Calculated properties

LAK on r²SCAN geometries gives an O atom (bonded to 3 Ga; 2.54 Å from the defect) at an O vacancy holding one H (charge +1; as H on metal; the missing O was bonded to 1 In and 2 Ga; nearest metals Ga at 1.9 Å, In at 2.2 Å, Ga at 2.3 Å, Ga at 3.1 Å and Ga at 3.7 Å) in amorphous In-Ga oxide (In:Ga = 1:2) (remark: such values missed their lab check; a learned potential made the glass) a ¹⁷O quadrupolar coupling constant C_Q of 4.48 MHz.

HSE06 on r²SCAN geometries predicts that an O atom (bonded to 2 In and 1 Zn; 2.80 Å from the defect) at an O vacancy with one H 2.6 Å away (charge -1; as H on metal; the missing O was bonded to 2 In and 1 Zn; the metals nearest to the vacant site are Zn at 1.7 Å, In at 1.7 Å, In at 1.9 Å, In at 3.2 Å and Zn at 3.7 Å) in non-crystalline In-Zn oxide of metal composition In:Zn = 1:2 (remark: such values missed their lab check; a learned potential made the glass; metals trap two of the electrons, and in HSE06 such forms are almost never as stable as charge +1) has a ¹⁷O quadrupolar coupling constant C_Q of 5.94 MHz.

r²SCAN gives an O atom (bonded to 1 In and 2 Ga; 3.31 Å from the defect) at an O vacancy with one H 3.2 Å away (charge -1; as H on metal; the missing O was bonded to 3 Ga; the metals nearest to the vacant site are Ga at 1.6 Å, In at 1.8 Å, Ga at 2.1 Å, Ga at 3.1 Å and Ga at 3.4 Å) in non-crystalline In-Ga oxide of metal composition In:Ga = 1:5 (remark: such values missed their lab check; a learned potential made the glass; metals trap two of the electrons, and in HSE06 such forms are almost never as stable as charge +1) a ¹⁷O quadrupolar coupling constant C_Q of 4.94 MHz and a quadrupolar asymmetry of 0.80.

LAK on r²SCAN geometries gives an O atom (neighbours Ga at 1.84 Å (which has 4 O), Zn at 1.89 Å (4 O), In at 2.12 Å (5 O); 2.64 Å from the defect) at interstitial H (charge -1; as H on metal; nearest metals Zn at 1.7 Å, In at 2.0 Å, In at 2.8 Å, Zn at 3.1 Å and Ga at 3.4 Å) in amorphous indium gallium zinc oxide with an atomic ratio of In:Ga:Zn = 1:1:2 (remark: such values missed their lab check; a learned potential made the glass; usually not the lowest form at this charge) a ¹⁷O quadrupolar coupling constant C_Q of 5.21 MHz and a quadrupolar asymmetry of 0.51.

r²SCAN with semicore states gives an O atom (bonded to 2 Ga and 1 Zn at 1.83 to 1.94 Å) in amorphous In-Ga-Zn oxide (In:Ga:Zn = 1:3:6) (defect-free, quenched sample 7) (remark: such values missed their lab check; a learned potential made the glass) a ¹⁷O quadrupolar coupling constant C_Q of 5.67 MHz.

r²SCAN gives an O atom (bonded to 3 In and 1 Ga; 3.38 Å from the defect) at an O vacancy holding one H (charge -1; as H on metal; the missing O was bonded to 1 In, 2 Ga and 1 Zn; nearest metals Ga at 1.5 Å, Zn at 1.7 Å, In at 2.4 Å, Ga at 2.5 Å and Ga at 2.9 Å) in amorphous InGaZnO4 (remark: such values missed their lab check; a learned potential made the glass; it may ionize in a larger cell; metals trap two of the electrons, and in HSE06 such forms are almost never as stable as charge +1) a ¹⁷O quadrupolar coupling constant C_Q of 2.80 MHz and a quadrupolar asymmetry of 0.56.

r²SCAN predicts that an O atom (bonded to 2 In and 1 Ga; to 3 In and 1 Ga without the defect; 3.21 Å from the defect) at an O vacancy (charge +2; the missing O was bonded to 2 In and 1 Ga; nearest metals Ga at 1.9 Å, In at 2.5 Å, In at 2.8 Å, In at 3.2 Å and In at 3.6 Å) in amorphous In-Ga oxide (In:Ga = 2:1) (remark: such values missed their lab check; a learned potential made the glass; includes a lasting rearrangement of the glass) has a ¹⁷O quadrupolar coupling constant C_Q of 4.45 MHz and a quadrupolar asymmetry of 0.37.

r²SCAN gives an O atom (bonded to 2 In and 2 Ga; to 1 In and 2 Ga without the defect; 2.62 Å from the defect) at an O vacancy holding two H (charge 0; as two H on metals; the missing O was bonded to 2 In and 2 Ga; nearest metals Ga at 1.6 Å, Ga at 1.9 Å, In at 2.9 Å, In at 3.4 Å and In at 3.5 Å) in amorphous indium gallium zinc oxide with an atomic ratio of In:Ga:Zn = 3:2:1 (remark: such values missed their lab check; a learned potential made the glass; includes a lasting rearrangement of the glass) a ¹⁷O quadrupolar coupling constant C_Q of -3.37 MHz and a quadrupolar asymmetry of 0.55.

LAK on r²SCAN geometries gives an O atom (bonded to 1 In and 2 Ga; 3.64 Å from the defect) at interstitial H (charge +1; as a hydroxyl; nearest metals Ga at 2.2 Å, Zn at 2.4 Å, Ga at 2.7 Å, In at 2.8 Å and In at 2.9 Å) in amorphous indium gallium zinc oxide with an atomic ratio of In:Ga:Zn = 1:4:1 (remark: such values missed their lab check; a learned potential made the glass) a ¹⁷O quadrupolar coupling constant C_Q of -4.64 MHz.

r²SCAN gives an O atom (bonded to 3 Ga; to 2 Ga and 1 Zn without the defect; 3.24 Å from the defect) at an O vacancy (charge +2; the missing O was bonded to 3 Ga; nearest metals Ga at 2.1 Å, Ga at 2.6 Å, Ga at 2.7 Å, Ga at 2.9 Å and Ga at 3.8 Å) in non-crystalline Ga-Zn oxide of metal composition Ga:Zn = 5:1 (remark: such values missed their lab check; a learned potential made the glass; includes a lasting rearrangement of the glass) a ¹⁷O quadrupolar coupling constant C_Q of 6.08 MHz and a quadrupolar asymmetry of 0.04.

r²SCAN with semicore states gives an O atom (bonded to 4 In at 2.09 to 2.37 Å) in amorphous In2O3 (no defects, quench #7) (remark: such values missed their lab check; a learned potential made the glass) a ¹⁷O quadrupolar coupling constant C_Q of -1.27 MHz.

HSE06 on r²SCAN geometries predicts that an O atom (bonded to 2 In and 2 Zn; 2.66 Å from the defect) at an O vacancy holding one H (charge -1; as H on metal; the missing O was bonded to 2 In and 2 Zn; nearest metals Zn at 1.8 Å, Zn at 1.9 Å, In at 2.4 Å, In at 3.1 Å and Zn at 3.5 Å) in amorphous In-Ga-Zn oxide (In:Ga:Zn = 2:1:3) (remark: such values missed their lab check; a learned potential made the glass; the structure isn't a minimum in HSE06; it may ionize in a larger cell; metals trap two of the electrons, and in HSE06 such forms are almost never as stable as charge +1) has a ¹⁷O quadrupolar coupling constant C_Q of -1.72 MHz.

HSE06 on r²SCAN geometries predicts that an O atom (bonded to 3 In and 1 Zn; 3.87 Å from the defect) at an O vacancy with one H 2.2 Å away (charge -1; as H on metal; the missing O was bonded to 1 In and 2 Ga; the metals nearest to the vacant site are Ga at 1.0 Å, Ga at 1.8 Å, In at 2.7 Å, In at 3.0 Å and Zn at 3.4 Å) in amorphous indium gallium zinc oxide with an atomic ratio of In:Ga:Zn = 2:1:1 (remark: such values missed their lab check; a learned potential made the glass; metals trap two of the electrons, and in HSE06 such forms are almost never as stable as charge +1) has a ¹⁷O quadrupolar coupling constant C_Q of 3.14 MHz.

r²SCAN predicts that an O atom (bonded to 2 Ga and 1 Zn; 1.62 Å from the defect) at interstitial H (charge +1; as a hydroxyl; nearest metals Ga at 2.4 Å, Zn at 2.5 Å, Zn at 2.6 Å, Ga at 2.7 Å and Ga at 3.0 Å) in non-crystalline Ga-Zn oxide of metal composition Ga:Zn = 2:1 (remark: such values missed their lab check; a learned potential made the glass; includes a lasting rearrangement of the glass) has a ¹⁷O quadrupolar coupling constant C_Q of 3.89 MHz and a quadrupolar asymmetry of 0.80.

r²SCAN gives an O atom (bonded to 2 In and 1 Ga; to 3 In and 1 Ga without the defect; 3.86 Å from the defect) at an O vacancy (charge 0; the missing O was bonded to 4 In; nearest metals In at 1.5 Å, In at 1.9 Å, In at 2.4 Å, In at 2.6 Å and In at 3.7 Å) in amorphous indium gallium zinc oxide with an atomic ratio of In:Ga:Zn = 10:1:1 (remark: such values missed their lab check; a learned potential made the glass; includes a lasting rearrangement of the glass) a ¹⁷O quadrupolar coupling constant C_Q of 5.25 MHz and a quadrupolar asymmetry of 0.28.

LAK on r²SCAN geometries predicts that an O atom (bonded to 3 In and 1 Ga at 1.86 to 2.45 Å) in non-crystalline In-Ga oxide of metal composition In:Ga = 3:1 (no defects, quench #7) (remark: such values missed their lab check; a learned potential made the glass) has a ¹⁷O quadrupolar coupling constant C_Q of 2.32 MHz.

r²SCAN predicts that an O atom (bonded to 3 Ga and 1 Zn; 3.14 Å from the defect) at an O vacancy holding one H (charge -1; as H on metal; the missing O was bonded to 2 Ga and 1 Zn; nearest metals Ga at 1.2 Å, Ga at 1.7 Å, Zn at 2.7 Å, Ga at 3.5 Å and Zn at 3.6 Å) in amorphous Ga-Zn oxide (Ga:Zn = 1:1) (remark: such values missed their lab check; a learned potential made the glass; metals trap two of the electrons; the sign means little, as η is near 1) has a ¹⁷O quadrupolar coupling constant C_Q of 3.64 MHz and a quadrupolar asymmetry of 0.92.

HSE06 on r²SCAN geometries predicts that an O atom (bonded to 2 Ga; to 2 Ga and 1 Zn without the defect; 2.27 Å from the defect) at an O vacancy (charge +2; the missing O was bonded to 1 Ga and 2 Zn; nearest metals Ga at 1.9 Å, Zn at 2.6 Å, Zn at 3.0 Å, Ga at 3.0 Å and Zn at 3.6 Å) in amorphous Ga-Zn oxide (Ga:Zn = 1:2) (remark: such values missed their lab check; a learned potential made the glass) has a ¹⁷O quadrupolar coupling constant C_Q of -6.86 MHz.

HSE06 on r²SCAN geometries gives an O atom (bonded to 4 Zn; 3.84 Å from the defect) at interstitial H (charge +1; as a hydroxyl; nearest metals Zn at 2.3 Å, Zn at 2.5 Å, Zn at 2.5 Å, Zn at 2.6 Å and Zn at 2.7 Å) in non-crystalline Ga-Zn oxide of metal composition Ga:Zn = 1:5 (remark: such values missed their lab check; a learned potential made the glass) a ¹⁷O quadrupolar coupling constant C_Q of -1.96 MHz.

LAK on r²SCAN geometries predicts that an O atom (bonded to 3 In and 1 Zn at 1.95 to 2.18 Å) in non-crystalline In-Zn oxide of metal composition In:Zn = 1:1 (no defects, quench #7) (remark: such values missed their lab check; a learned potential made the glass; the sign means little, as η is near 1) has a ¹⁷O quadrupolar coupling constant C_Q of -1.52 MHz.

LAK on r²SCAN geometries predicts that an O atom (bonded to 1 In and 2 Ga at 1.83 to 2.16 Å) in non-crystalline In-Ga oxide of metal composition In:Ga = 1:1 (no defects, quench #8) (remark: such values missed their lab check; a learned potential made the glass) has a ¹⁷O quadrupolar coupling constant C_Q of 4.89 MHz.

LAK on r²SCAN geometries gives an O atom (bonded to 2 In and 2 Zn; 2.72 Å from the defect) at interstitial H (charge -1; as H on metal; nearest metals Zn at 1.9 Å, In at 2.0 Å, Zn at 2.1 Å, Zn at 2.8 Å and In at 3.3 Å) in non-crystalline In-Zn oxide of metal composition In:Zn = 2:1 (remark: such values missed their lab check; a learned potential made the glass; usually not the lowest form at this charge; the sign means little, as η is near 1) a ¹⁷O quadrupolar coupling constant C_Q of 2.32 MHz.

HSE06 on r²SCAN geometries predicts that an O atom (bonded to 3 In; to 3 In and 1 Zn without the defect; 3.47 Å from the defect) at an O vacancy holding two H (charge +2; as one H on metal and a hydroxyl; the missing O was bonded to 2 Ga and 1 Zn; nearest metals Ga at 1.7 Å, Zn at 2.1 Å, Ga at 2.9 Å, Ga at 3.1 Å and Zn at 3.3 Å) in amorphous In-Ga-Zn oxide (In:Ga:Zn = 1:2:1) (remark: such values missed their lab check; a learned potential made the glass; includes a lasting rearrangement of the glass) has a ¹⁷O quadrupolar coupling constant C_Q of 4.09 MHz.

HSE06 on r²SCAN geometries predicts that an O atom (bonded to 3 Zn; 3.95 Å from the defect) at interstitial H (charge +1; as a hydroxyl; nearest metals Zn at 2.2 Å, Zn at 2.3 Å, Zn at 2.5 Å, Zn at 2.7 Å and Zn at 2.7 Å) in non-crystalline In-Zn oxide of metal composition In:Zn = 1:3 (remark: such values missed their lab check; a learned potential made the glass) has a ¹⁷O quadrupolar coupling constant C_Q of 3.66 MHz.